Calculated properties

r²SCAN predicts that Hf4NbC5 [R-3m] has a shear modulus of 204 GPa and a Young's modulus of 484 GPa. PBEsol gives MgCoGa2 [P2_1/c] a shear modulus of 59 GPa and a Young's modulus of 148 GPa. PBEsol gives MnCo [P4/mmm] a shear modulus of 166 GPa and a Young's modulus of 402 GPa. r²SCAN predicts that Sr2Sn3O8 [P6_3mc] has a shear modulus of 30 GPa and a Young's modulus of 82 GPa. r²SCAN gives CsAsF6 [R-3] a shear modulus of 6 GPa and a Young's modulus of 17 GPa. r2SCAN+U gives Mn2Fe3W(PO4)6 [R3] a shear modulus of 56 GPa and a Young's modulus of 148 GPa. r²SCAN predicts that Sr3ZnTa2O9 [P-3m1] has a shear modulus of 71 GPa and a Young's modulus of 187 GPa. r²SCAN predicts that Na2BO2(OH) [Pnma] has a shear modulus of 15 GPa and a Young's modulus of 42 GPa.